- WMoS2Se2 [P-6m2], Ta substituting for W, 1 in 4: PBE+D3(BJ) lattice parameter along the a axis 3.232 angstrom, lattice constant c 12.36 angstrom, avg. dopant–NN distance (6 neighbors) 2.553 angstrom, relative change in volume per atom 0.702 %
- elemental iron (Fe) [No. 225], neutral Fe self-interstitial (Fe_i), calculated in a cell of 27 atoms: GGA-PBEsol (remark: doubtful) density of electronic states g(E) within roughly 0.4 eV on either side of the Fermi level 1.347 states/eV per atom, spin polarisation near the Fermi level -4.89 %, total spin moment per cell 4.43 Bohr magnetons, maximum atom-resolved spin moment 1.816 Bohr magnetons
- InGa2AlO6 [No. 8], neutral Al on the Ga site (Al_Ga) (site 2 of 2), calculated in a cell of 30 atoms: HSE06@PBE calculated widest DOS gap near the Fermi level EF 3.810 eV, calculated HOMO-LUMO gap 3.810 eV
- beta-Sn [I41/amd], (110) surface, 8.2 Å film: RPBE density of electronic states g(E) within roughly 0.2 eV on either side of the Fermi level 0.627 states/eV per atom
- HfTiSiGe [No. 1], neutral Ti on the Ge site (Ti_Ge) (next to 4 Hf, 2 Si and 3 Ti), calculated in a cell of 32 atoms: GGA-PBEsol average outward movement of the atoms coordinating the defect site 0.015 angstrom, maximum atomic displacement in the host lattice 0.079 angstrom
- CuAu-I InAlAs2, neutral vacant As site (Va_As), calculated in a cell of 32 atoms: GGA-PBEsol (remark: doubtful) total spin moment per cell 0.333 Bohr magnetons, maximum atom-resolved spin moment 0.017 Bohr magnetons
- InAl3 (0001) surface [No. 194], 10.3 Å thick layer: GGA-PBE work function φ 3.99 eV
- HfSn2SSe5 [Cm]: PET-OMat-S+D3(BJ) (machine-learned potential) shear modulus (VRH average) 18.90 GPa, polycrystalline Young's modulus (Hill) 48.16 GPa
- baddeleyite-type titanium(IV) oxide (100) surface [No. 14], 14.1 Å thick layer: rev-vdW-DF2 electron affinity 5.58 eV [expt.: TiO2 (phase not stated): electron affinity 4.2 eV (approximate, solar cell photoanode)]
- Ga3AlSbPAs2 [Pm]: GGA-PBEsol average distance d_avg from P to the 4 nearest atoms 2.398 angstrom, average distance d_avg from Sb to the 4 nearest atoms 2.595 angstrom
- Zn2SiGeAs4 [I-4]: GGA-PBEsol V/N 21.8 Å³ per atom
- TlGaAlP3 (010) surface [No. 44], 6.0 Å thick layer: DFT-LDA electron affinity 4.95 eV
- face-centered cubic lanthanum metal (001) surface, 20.6 Å thick layer: GGA-PBEsol density of electronic states g(E) within roughly 0.2 eV on either side of the Fermi level 1.618 states/eV per atom
- Ti2S3Se [Cm], sheet, 2 layers: PBE+D3(BJ) calculated Eg 0.22 eV
- A-type lutetium sesquioxide (0001) surface, 17.3 Å thick layer: r²SCAN electron affinity 2.35 eV [expt.: Lu2O3 (Ia-3): electron affinity 2 eV]
- In4NP3 (11-20) surface [No. 160], 6.1 Å thick layer: GGA-PBE VBM depth below vacuum 5.05 eV
- W2GeSi3 (010) surface [No. 38], 6.9 Å thick layer: r²SCAN surface formation energy 2.24 J m-2
- indium monoantimonide (InSb), slab cut parallel to the (100) plane, roughly 12 Å in thickness, outermost Sb sites occupied by N: RPBE work function φ 4.55 eV
- Ga2SSe, 2D form: DFT-LDA (remark: doubtful) VBM depth below vacuum 6.36 eV
- AlBNP [No. 25]: r²SCAN density of electronic states g(E) within roughly 0.4 eV on either side of the Fermi level 0.157 states/eV per atom
- double perovskite barium magnesium tungstate [No. 225], neutral vacant Ba site (Va_Ba), 30-site supercell, all Δμ = 0 relative to the elemental phases: GGA-PBEsol defect formation enthalpy ΔHf 9.19 eV
- half-Heusler ScNiSb, substitutional Ir on the Ni site (Ir_Ni), sublattice concentration 1/8: GGA-PBE energy of substitution 0.20 eV
- RuCoPtNi (110) surface [No. 99], 5.6 Å thick layer: GGA-PBEsol density of electronic states g(E) within roughly 0.2 eV on either side of the Fermi level 1.473 states/eV per atom, spin polarisation near the Fermi level -11.79 %, maximum atom-resolved spin moment 1.477 Bohr magnetons
- BiSbTe3 [No. 10], 2D form, 1 ML: r2SCAN+D4 (remark: doubtful) reciprocal of the direction-averaged inverse hole effective mass 0.264 m_e